Calculated properties

Ti₂ScN₃ [Immm], (010) surface; DFT-r2SCAN; surface energy γ: 1.44 J m⁻²
Ta8Ru [R-3], (10-11) surface; r2SCAN+rVV10; surface energy γ: 3.22 J m⁻²
PdHf₂Sb₃ [P4̄m2], (111) surface; DFT-PBEsol; surface energy γ: 1.13 J m⁻²
Hf2CuAl3 [R-3m], (01-12) surface; r2SCAN+rVV10; surface energy γ: 2.31 J m⁻²
ScCu₂Te₃ [C2/m], (201̄) surface; r2SCAN+rVV10; surface energy γ: 0.35 J m⁻²
NaEr4Ge4 [Pnma], (120) surface; DFT-r2SCAN; surface energy γ: 1.15 J m⁻²
Os₂Mo₃C [P4₁32], (110) surface; DFT-r2SCAN; surface energy γ: 2.88 J m⁻²
NiNb₃ [Pm3̄n], (110) surface, spin polarisation off; DFT-r2SCAN; surface energy γ: 2.63 J m⁻²
Sn₄TcTi [I4/mcm], (001) surface; DFT-r2SCAN; surface energy γ: 0.98 J m⁻²
GaMn₂Ge [P2₁], (010) surface; DFT-r2SCAN; surface energy γ: 1.10 J m⁻²
Hf₅Sc [P6̄2m], (303̄1) surface; DFT-r2SCAN; surface energy γ: 2.02 J m⁻²
Ni₆Sc₁₂Si [Im3̄], (110) surface; DFT-r2SCAN; surface energy γ: 1.38 J m⁻²
GdPt2O4 [I41/a], (100) surface; DFT-r2SCAN; surface energy γ: 1.77 J m⁻²
CIF₃ [Cmce], (021) surface; r2SCAN+rVV10; surface energy γ: 0.10 J m⁻²
GaMg₂AgTe₄ [I4̄2m], (110) surface; DFT-r2SCAN; surface energy γ: 0.33 J m⁻²
HfBaS₃ [Pnma], (100) surface; r2SCAN+rVV10; surface energy γ: 0.79 J m⁻²
SnInAgS₄ [Imma], (211) surface; r2SCAN+rVV10; surface energy γ: 0.61 J m⁻²
SrY2F8 [C2/m], (100) surface; DFT-r2SCAN; surface energy γ: 0.61 J m⁻²
ZnCu₂SiTeSe₃ [P1], (100) surface; DFT-r2SCAN; surface energy γ: 0.38 J m⁻²
VCa₃N₃ [Cmcm], (001) surface; DFT-r2SCAN; surface energy γ: 0.95 J m⁻²
MnTlCsCl₄ [P2₁/m], (112̄) surface; r2SCAN+U+rVV10 (remark: perhaps lowered by a distortion); surface energy γ: 0.20 J m⁻²
CdMgSeS [P3m1], (101̄0) surface; DFT-r2SCAN; surface energy γ: 0.44 J m⁻²
AgGe₃Te₄ [Pm], (102̄) surface; r2SCAN+rVV10; surface energy γ: 0.44 J m⁻²
TiHfBa₂O₆ [Fm3̄m], (100) surface; DFT-r2SCAN; surface energy γ: 1.20 J m⁻²
ZnCa₂Ge₃ [P6₃/mmc], (112̄8) surface; DFT-r2SCAN; surface energy γ: 0.79 J m⁻²
Os₄Sc₃Pa [Im3̄m], (110) surface; DFT-r2SCAN; surface energy γ: 2.16 J m⁻²
In₂GeSe [I4̄2d], (211) surface; r2SCAN+rVV10; surface energy γ: 0.65 J m⁻²
C₂F₆ [C2/m], (101̄) surface; r2SCAN+rVV10; surface energy γ: 0.11 J m⁻²
Li2BeI4 [I-42m], (101) surface; r2SCAN+rVV10; surface energy γ: 0.19 J m⁻²
distorted perovskite HfSrS₃, (121) surface; r2SCAN+rVV10; surface energy γ: 0.86 J m⁻²
CrYGeO₅ [Pbam], (101) surface; r2SCAN+U; surface energy γ: 1.56 J m⁻²
C49 ZrSi₂, (130) surface; DFT-r2SCAN; surface energy γ: 1.55 J m⁻²